Calculated properties

α-cristobalite SiO$_2$ (101) with a trimethylsiloxy grafting density of 2.4 nm⁻² and a surface OH density of 2.4 nm⁻², F atom (bonded to C of the surface; accepting an H bond from O) of reacted XeF2 (split into Xe (with no bond to the surface), F (on Si) and CH3F (with CH3 from the slab, with no bond to the surface)), adsorbate coverage of 0.61 per nm² / r2SCAN ΔSCF on r2SCAN+rVV10 geometries (remark: its lab check passed, but had no case like this; one of several forms of this termination; other products may be lower) / binding energy E$_b$ of the fluorine 1s level with respect to the vacuum level of the surface without adsorbates (calibrated to one measured line) 691.63 eV
adsorbed Al(C$_2$H$_5$)F$_2$ on Al/Co-terminated CoAl(110) / RPBE//rev-vdW-DF2 (remark: the same calculation in rev-vdW-DF2 missed its lab check on binding energies) / harmonic Gibbs free energy of adsorption at 10 Pa and 200 °C 0.46 eV / harmonic Gibbs free energy of adsorption at 10 Pa and 300 °C 0.74 eV / harmonic Gibbs free energy of adsorption at 10 Pa and 400 °C 1.01 eV
Mo adatom on Ag(111) / PBEsol (remark: the same calculation in r2SCAN+rVV10 missed its lab check on metal adatoms) / E$_{ads}$ (vs. isolated atom, negative = bound) -2.243 eV
InGaZnO4 (space group P2/m), interstitial Ga, with its cations ordered, net spin 1 μB at charge +2 and 0 μB at charge +1, in a metastable form at charge +1 / DD-r2SCAN (remark: one charge is never the lowest (negative U); the same atoms are lower as another defect) / mass-weighted atomic displacement between the relaxed +2 and +1 charge states 1.76 amu^½ Å / maximum atomic displacement between charge states +2 and +1 0.13 Å